First-principles data

PdTeO₃ (C2/m)
functional: r²SCAN, of the electrons alone
linear birefringence: 0.340
refraction index: 2.395

Os₆RhIr (P6̄m2)
functional: r2SCAN
1/α at 30.4 nm (TDDFT): 18.1 nm
1/α at 58.4 nm (TDDFT): 3.4 nm
reflectivity at 30.4 nm (TDDFT): 1.77 %
reflectivity at 58.4 nm (TDDFT): 38.6 %

Cs₃In₄Ga₄Sn (I4̄m2)
functional: r2SCAN
cell volume per atom: 32.5 Å³/atom

BaH(BH4) (P63mc)
functional: r2SCAN
minimum principal converse piezoelectric coefficient d with the field along the polar axis: -9.6 pC/N
max. thickness-shear k²: 13.1 %
max. clamped-film piezoelectric constant e31,f: 0.52 C m⁻²
maximum energy harvesting figure of merit e31,f²/ε: 2.8 GPa

Sr₂LaP₂H (P3̄m1)
functional: HSE06
computed band gap E_g: 1.31 eV

NaIn₂Sn (P4/mmm)
functional: PBEsol
Allen–Dynes logarithmic average frequency: 7.3 meV
defect-free London length λ_L: 33 nm
coherence length ξ of the defect-free superconductor: 435 nm
Fermi-surface variation of the superconducting energy gap Δ: 30 %
λ × mean-squared phonon energy: 54 meV²

CsBrF₂ (I4/mcm)
functional: r²SCAN+rVV10
net magnetic moment μ: 0.00 μ_B/atom

LiBF₄ (Cmcm)
functional: r²SCAN+rVV10
E_f: -3.21 eV/atom
experimental value: LiBF4 (orthorhombic): formation enthalpy = -3.241 eV/atom (298.15 K)

tetragonal BiOI
functional: HSE06+D3
E_f: -1.00 eV/atom

CsLi₂Cl₃ (I4/mmm)
functional: HSE06
computed E_g^dir: 7.06 eV

Sr₃Mn₄Hg₂P₆ (C2/m)
functional: r²SCAN+rVV10
electron band mass: 1.21 mₑ

Li3TbTl4 (Im-3m)
functional: r2SCAN
E_f: -0.33 eV/atom

PbTaS₂ (P6₃/mmc)
functional: r²SCAN, from the optical spectrum
Drude plasma frequency: 4.74 eV

MgN₂ (I4/mmm)
functional: r2SCAN
ρ_calc: 2.92 g/cm³
formation energy with respect to competing phases: 705 meV per atom
cohesion energy: 3.58 eV/atom
electronic density of states at the Fermi level N(E_F): 0.41 per eV per atom

Sr2AgZn3 (Imm2)
functional: r2SCAN
net magnetic moment μ: 0.00 μ_B/atom

AsOBr (P21/m)
functional: r²SCAN+rVV10
cell volume per atom: 21.7 Å³/atom

rhombohedral CsGeBr3 (R3m)
functional: r²SCAN+rVV10
computed Kane energy parameter of the lowest vertical band-to-band transition: 3.23 eV
computed energy of the absorption threshold above the fundamental gap: 0.13 eV

Ga₂Se₃ (R3m)
functional: r²SCAN+rVV10
energy per unit area required to peel a layer from the bulk: 19.6 meV Å⁻²

K2NiF4-type Ba₂PbO₄
functional: HSE06
computed E_g^dir: 3.11 eV

HfTe (P4/nmm)
functional: r²SCAN+rVV10
net magnetic moment μ: 0.00 μ_B/atom

LiCuTe₂ (Pmm2)
functional: r²SCAN+rVV10
integrated solar absorptance A_sol of an optically flat surface: 56 %
negative of the ratio of the real to the imaginary part of the permittivity at 633 nm: 0.40
reflectance (633 nm): 42 %

Ba₆PdPt (P312)
functional: r2SCAN
cell volume per atom: 52.3 Å³/atom

Tl₂Te₃ (Pnma)
functional: r²SCAN, of the electrons alone, at long wavelengths
refraction index: 4.075
linear birefringence: 1.442

ThReB (P6̄m2)
functional: r²SCAN+rVV10
ρ_calc: 13.32 g/cm³
formation energy with respect to competing phases: 204 meV per atom
cohesion energy: 7.02 eV/atom
electronic density of states at the Fermi level N(E_F): 0.25 per eV per atom